DFT results

According to PBEsol on r²SCAN geometries, Zr vacancy in amorphous Ru₅₀Zr₅₀ (mean over sites) (remark: not checked against measurements; a learned potential made the glass; only 1 site gave a value; sites were chosen for an easy hop of the host's atom) has an energy barrier for a neighboring Zr atom to hop into the vacancy of 0.32 eV.